Computed values

According to DFT-PBEsol, Co4PdPt3 (space group P-6m2) (constrained to the Co4Ni3Pd lattice) has a mean density of states in a window of roughly ±0.2 eV centred on E_F of 0.860 states/eV per atom, a spin polarization near the Fermi level of -58.69 % and a maximum atom-resolved spin moment of 1.735 Bohr magnetons. At the LDA (VWN) level, Pt4Sc5Sn (space group P4/mmm) (+2.4% [100] uniaxial strain, lateral dimensions fixed) shows a mean density of states in a window of roughly ±0.2 eV centred on E_F of 0.672 states/eV per atom. According to DFT (r2SCAN), AuBi4Pd2 (space group R-3m) has a mean density of states in a window of roughly ±0.2 eV centred on E_F of 0.370 states/eV per atom. At the AM05+U level, DyRbSe2 (space group R-3m) (remark: doubtful: the run may have ended in a false, metastable or unconverged electronic or spin state) shows a mean density of states in a window of roughly ±0.2 eV centred on E_F of 1.237 states/eV per atom, an average v_F of 0.682 10⁵ m/s, a spin polarization near the Fermi level of -85.54 % and a maximum atom-resolved spin moment of 4.740 Bohr magnetons. According to hybrid DFT (HSE06), W2MoCo3 (space group Pmm2) (at 6 GPa) has a mean density of states in a window of roughly ±0.2 eV centred on E_F of 0.601 states/eV per atom. According to DFT (LDA), AlNiPtRu (space group F-43m) has a mean density of states in a window of roughly ±0.2 eV centred on E_F of 1.446 states/eV per atom and an average v_F of 1.627 10⁵ m/s. According to MVS, NbPt2S4Te2 (space group C2/m) (constrained to the VPt2S4Te2 lattice) has a mean density of states in a window of roughly ±0.2 eV centred on E_F of 0.597 states/eV per atom. At the DFT (r2SCAN) level, CrCsO2 (space group Fd-3m) shows a mean density of states in a window of roughly ±0.2 eV centred on E_F of 0.510 states/eV per atom, a spin polarization near the Fermi level of 100 % and a maximum atom-resolved spin moment of 2.482 Bohr magnetons. At the r2SCAN+SOC level, C2Hf2NNb (space group Imm2) shows a mean density of states in a window of roughly ±0.2 eV centred on E_F of 0.275 states/eV per atom. At the optB88-vdW level, CeOPPt (space group P4/nmm) (at 16 gigapascals) shows a mean density of states in a window of roughly ±0.2 eV centred on E_F of 0.921 states/eV per atom. In the lab, FeTe (P4/nmm) shows an ordered moment of 2.3 μB (for Fe, approximate). At the DFT (LDA) level, iron telluride (space group P63/mmc) shows a mean density of states in a window of roughly ±0.2 eV centred on E_F of 1.178 states/eV per atom, an average v_F of 2.773 10⁵ m/s, a spin polarization near the Fermi level of -49.17 % and a maximum atom-resolved spin moment of 2.281 Bohr magnetons. According to DFT (r2SCAN), BiNiRhSbSr (space group P4/nmm) (+4.5% [100]/[001] shear strain) has a mean density of states in a window of roughly ±0.2 eV centred on E_F of 0.641 states/eV per atom and a shear stress of 1.396 GPa. According to HISS+SOC, AgS2Te (space group Pmn21) (-1% isotropic strain within the (010) plane) has a mean density of states in a window of roughly ±0.2 eV centred on E_F of 0.113 states/eV per atom. At the r2SCAN+rVV10 level, AlBa2Ni (space group R3m) (constrained to the Ba2PtAl lattice) shows a mean density of states in a window of roughly ±0.2 eV centred on E_F of 1.113 states/eV per atom and an average v_F of 2.661 10⁵ m/s. According to DFT (r2SCAN), AuIn2Pd2 (space group I4mm) has a mean density of states in a window of roughly ±0.2 eV centred on E_F of 0.373 states/eV per atom. According to DFT (r2SCAN), rutile molybdenum dioxide (under biaxial strain of +1.5% in the (110) plane, other dimensions fixed) has a mean density of states in a window of roughly ±0.2 eV centred on E_F of 0.204 states/eV per atom, a spin polarization near the Fermi level of 100 %, a maximum atom-resolved spin moment of 1.423 Bohr magnetons, a strain energy per atom of 10.51 meV per atom and a half-trace of the in-plane stress tensor (compression negative) of 9.475 GPa. According to DFT (r2SCAN), Co3PdNi2 (space group P3m1) has a mean density of states in a window of roughly ±0.2 eV centred on E_F of 0.901 states/eV per atom, a spin polarization near the Fermi level of -68.00 % and a maximum atom-resolved spin moment of 1.981 Bohr magnetons. Experimentally, CrVO4 (Cmcm) has an ordered moment of 2.1 μB (for Cr, 4.2 K). According to BLYP, CrVO4 (space group Cmmm) (remark: doubtful) has a mean density of states in a window of roughly ±0.2 eV centred on E_F of 0.338 states/eV per atom, a spin polarization near the Fermi level of 98.48 % and a maximum atom-resolved spin moment of 2.301 Bohr magnetons. According to DFT (r2SCAN), Y4HfPt5 (space group P4/mmm) has a mean density of states in a window of roughly ±0.2 eV centred on E_F of 0.579 states/eV per atom. According to DFT-PBEsol, FeRu2Zr3 (space group P4/mmm) (at 12 gigapascals) has a mean density of states in a window of roughly ±0.2 eV centred on E_F of 0.378 states/eV per atom, a spin polarization near the Fermi level of 18.68 % and a maximum atom-resolved spin moment of 0.451 Bohr magnetons. At the DFT (r2SCAN) level, Sn5C4Si (space group Cm) shows a mean density of states in a window of roughly ±0.2 eV centred on E_F of 0.121 states/eV per atom. According to DFT-PBEsol, STe5Y4 (space group C2/m) has a mean density of states in a window of roughly ±0.2 eV centred on E_F of 0.206 states/eV per atom. At the TPSS level, Co3NbRuTa (space group R3m) shows a mean density of states in a window of roughly ±0.2 eV centred on E_F of 1.319 states/eV per atom, a spin polarization near the Fermi level of -16.42 % and a maximum atom-resolved spin moment of 0.924 Bohr magnetons. According to DFT (LDA), LaYNi4Ga2 (space group P-6m2) (+3.6% biaxial strain in the (0001) plane) has a mean density of states in a window of roughly ±0.2 eV centred on E_F of 0.588 states/eV per atom, a strain energy per atom of 28.59 meV per atom and a half-trace of the in-plane stress tensor (compression negative) of 7.709 GPa.